Simulation summary

a 5-layer stack of WSe2 in AbA CaC BcB CaC AcA stacking, sites lettered from the bottom, anions in capitals
functional: HSE06 on r2SCAN+rVV10 geometries
remark: not checked against measurements
electrostatic potential offset of layer 2 relative to layer 1 (averaged over each layer's atoms, layers labelled from the bottom): 51.9 mV
electrostatic potential offset of layer 3 relative to layer 2 (averaged over each layer's atoms, layers labelled from the bottom): 45.1 mV
electrostatic potential offset of layer 4 relative to layer 3 (averaged over each layer's atoms, layers labelled from the bottom): -44.5 mV
electrostatic potential offset of layer 5 relative to layer 4 (averaged over each layer's atoms, layers labelled from the bottom): -8.1 mV

5-layer stack of MoS2 in AbA BcB CbC AcA CaC stacking, anion positions in capital letters, lowest atomic plane first
functional: rev-vdW-DF2 with spin-orbit coupling
remark: not checked against measurements
electrostatic potential offset of layer 2 relative to layer 1 (averaged over each layer's atoms, layers labelled from the bottom): -53.0 mV
electrostatic potential offset of layer 3 relative to layer 2 (averaged over each layer's atoms, layers labelled from the bottom): 0.1 mV
electrostatic potential offset of layer 4 relative to layer 3 (averaged over each layer's atoms, layers labelled from the bottom): 61.7 mV
electrostatic potential offset of layer 5 relative to layer 4 (averaged over each layer's atoms, layers labelled from the bottom): -8.9 mV

4-layer stack of BN in Ab Bc Cb Ac stacking, anion positions in capital letters, lowest atomic plane first
functional: optB86b-vdW
remark: not checked against measurements
electrostatic potential offset of layer 2 relative to layer 1 (averaged over each layer's atoms, layers labelled from the bottom): 161.0 mV
electrostatic potential offset of layer 3 relative to layer 2 (averaged over each layer's atoms, layers labelled from the bottom): 0.0 mV
electrostatic potential offset of layer 4 relative to layer 3 (averaged over each layer's atoms, layers labelled from the bottom): -161.0 mV

a 5-layer stack of WS2 in AbA CaC AbA BcB CaC stacking, sites lettered from the bottom, anions in capitals
functional: HSE06 on r2SCAN+rVV10 geometries
remark: not checked against measurements
electrostatic potential offset of layer 2 relative to layer 1 (averaged over each layer's atoms, layers labelled from the bottom): 54.2 mV
electrostatic potential offset of layer 3 relative to layer 2 (averaged over each layer's atoms, layers labelled from the bottom): -48.9 mV
electrostatic potential offset of layer 4 relative to layer 3 (averaged over each layer's atoms, layers labelled from the bottom): -49.7 mV
electrostatic potential offset of layer 5 relative to layer 4 (averaged over each layer's atoms, layers labelled from the bottom): -54.6 mV

5-layer stack of H-MoTe2 in AbA BcB AbA BcB AbA stacking, anion positions in capital letters, lowest atomic plane first
functional: DFT-LDA
remark: not checked against measurements
electrostatic potential offset of layer 2 relative to layer 1 (averaged over each layer's atoms, layers labelled from the bottom): -48.8 mV
electrostatic potential offset of layer 3 relative to layer 2 (averaged over each layer's atoms, layers labelled from the bottom): 58.5 mV
electrostatic potential offset of layer 4 relative to layer 3 (averaged over each layer's atoms, layers labelled from the bottom): -58.5 mV
electrostatic potential offset of layer 5 relative to layer 4 (averaged over each layer's atoms, layers labelled from the bottom): 48.8 mV